1. trigonal Ag5Cu(11-20) slab [P-3m1, No. 164], 8.5 Å thin film: SevenNet-0 (machine-learned potential) specific surface energy 0.9 J/m2
2. Co3Sn4 [R-3m], (10-11) surface, 10.3 Å film: hybrid DFT (HSE06) (remark: doubtful: it includes the strain energy of another functional's geometry) specific surface energy 1.3 J/m2
3. tetragonal Ba3Mg2(101) slab [P4/mmm, No. 123], 16.8 Å thin film: PET-OMAD-S (machine-learned potential) specific surface energy 0.4 J/m2
4. monoclinic Ag2Al(010) slab [P2_1/m, No. 11], 8.9 Å thin film: hybrid DFT (HSE06) (remark: doubtful: it includes the strain energy of another functional's geometry) specific surface energy 1.0 J/m2
5. tetragonal Mg2HgZnSe4(100) slab [I-42m, No. 121], 11.9 Å thin film: DFT (r2SCAN) (remark: doubtful: it includes the strain energy of another functional's geometry) specific surface energy 0.8 J/m2
6. hexagonal Ti2SnN(11-20) slab [P6_3/mmc, No. 194], 7.8 Å thin film: r2SCAN+SOC (remark: doubtful: it includes the strain energy of another functional's geometry) specific surface energy 1.5 J/m2
7. MnNiCu2 [I4/mmm], (100) surface, 7.0 Å film: DFT (LDA) (remark: doubtful: it includes the strain energy of another functional's geometry) specific surface energy 2.4 J/m2
8. orthorhombic ZrAu3(100) slab [Pmmn, No. 59], 9.6 Å thin film: r2SCAN+SOC (remark: doubtful: it includes the strain energy of another functional's geometry) specific surface energy 1.4 J/m2
9. tetragonal Ru3Pt5(110) slab [P4/mmm, No. 123], 7.7 Å thin film: PET-OMat-S (machine-learned potential) specific surface energy 2.3 J/m2
10. TiTa5W6 [Immm], (001) surface, 20.3 Å film: HISS (remark: doubtful: it includes the strain energy of another functional's geometry) specific surface energy 3.3 J/m2
11. YIrSi [Pnma], (010) surface, 6.3 Å film: DFT (r2SCAN) specific surface energy 1.9 J/m2
12. tetragonal Mg3RhCu2(110) slab [P4/mmm, No. 123], 4.4 Å thin film: PET-OMAD-S (machine-learned potential) specific surface energy 1.1 J/m2
13. rhombohedral Ru2CoNi2Al3(11-20) slab [R3m, No. 160], 8.2 Å thin film: DFT-PBEsol specific surface energy 2.3 J/m2
14. hexagonal La3CrAl3Ge2(10-10) slab [P-62m, No. 189], 18.6 Å thin film: hybrid DFT (HSE06) (remark: doubtful: it includes the strain energy of another functional's geometry) specific surface energy 1.1 J/m2
15. In2MnZr2S6 [C2/m], (010) surface, 5.4 Å film: DFT-PBEsol (remark: not the ground state; doubtful) specific surface energy 1.0 J/m2
16. tetragonal Cd5SSe4(100) slab [I-4, No. 82], 19.1 Å thin film: PET-OMAD-S (machine-learned potential) specific surface energy 0.6 J/m2
17. cubic Mn4GeS8(001) slab [F-43m, No. 216], 13.9 Å thin film: hybrid DFT (HSE06) (remark: doubtful: it includes the strain energy of another functional's geometry) specific surface energy 0.0 J/m2
18. hexagonal Fe6Ge2P(10-10) slab [P-62m, No. 189], 16.4 Å thin film: DFT-PBEsol specific surface energy 2.0 J/m2
19. TiRh6Al5 [Cmmm], (010) surface, 12.6 Å film: DFT (LDA) (remark: doubtful: it includes the strain energy of another functional's geometry) specific surface energy 2.0 J/m2
20. trigonal Ag5Cu4(10-10) slab [P31m, No. 157], 4.1 Å thin film: hybrid DFT (HSE06) (remark: doubtful: it includes the strain energy of another functional's geometry) specific surface energy 1.0 J/m2
21. monoclinic B4PAs2Sb(010) slab [Cm, No. 8], 6.8 Å thin film: DFT-PBEsol specific surface energy 1.6 J/m2
22. tetragonal Hf3Sb(100) slab [I-4, No. 82], 11.1 Å thin film: hybrid DFT (HSE06) (remark: doubtful: it includes the strain energy of another functional's geometry) specific surface energy 1.8 J/m2
23. hexagonal ScAuSn(10-10) slab [P6_3mc, No. 186], 15.7 Å thin film: DFT (r2SCAN) specific surface energy 1.4 J/m2
24. tetragonal FeRh5Ga4(110) slab [P4/mmm, No. 123], 6.3 Å thin film: DFT-PBEsol specific surface energy 1.7 J/m2